| crystal | space group | method | ΔH$_f$ [eV/atom] |
|---|---|---|---|
| sodium tantalum oxide Na$_6$Ta$_4$O$_{13}$ | P2$_1$, #4 | HSE06 | -2.54 |
| Li$_2$GaRhTi$_2$O$_8$ | P2$_1$2$_1$2$_1$, #19 | r2SCAN | -2.48 |
| Ba$_4$Ti$_8$As$_8$O$_3$ | P4/mmm, #123 | r2SCAN | -1.64 |
| MgBeGe2As4 | I-4 | HSE06 | -0.25 |
| Sr$_3$AlHfTaO$_9$ | P3c1, #158 | r2SCAN | -3.45 |
| manganese iron cobalt arsenide MnFe$_3$CoAs$_4$ | Cm, #8 | r2SCAN | -0.12 |
| ZnAlPS | Pmn2$_1$, #31 | r2SCAN | -0.87 |
| Ba2SnS4 | Pnma | r2SCAN | -1.65 |
| tantalum molybdenum carbide TaMo$_2$C$_3$ | P-62m, #189 | r2SCAN | -0.19 |
| intermetallic Sc$_3$Cu$_5$ | P4/mmm, #123 | PBEsol | -0.24 |
| intermetallic Y$_7$Mg$_{22}$ | R3m, #160 | r2SCAN | -0.04 |
| intermetallic Fe$_3$Pt$_5$Al | C2, #5 | r2SCAN | -0.42 |
| ZrVBi | I4/mmm | r2SCAN+rVV10 | -0.22 |
| AgMg$_{23}$Cd$_7$GaO$_{32}$ | Cm, #8 | r2SCANh | -2.40 |
| Ti$_8$Nb$_3$SbO$_{26}$ | P2/m, #10 | r2SCAN | -2.99 |
| barium cerium titanium nitride BaCeTiN$_3$ | P2$_1$/c, #14 | r2SCANh | -1.63 |